- GeO2 (Pa-3): PET-OMat-S (machine-learned potential) bulk modulus 231 GPa; vs lab value: GeO2 (rutile, P42/mnm): bulk modulus 257.6 GPa (ultrasonics)